- Zr6O (P-31m, #162): PBEsol density 6.78 g/cm³, energy above competing phases 14 meV/atom, states at Fermi level 0.60 per eV per atom
- Al28C21F (R3, #146), no spin: r²SCAN density 3.00 g/cm³, cohesive energy 5.47 eV/atom, states at Fermi level 0.153 per eV per atom